Compound & Symmetry & System & Functional & Density of states within about 0.4 eV of the Fermi level [states/eV per atom] \\
\hline
TiMo3Si2C6 & P3m1 & -1.5% uniaxial strain along [0001] & r2SCAN+rVV10 & 0.420 \\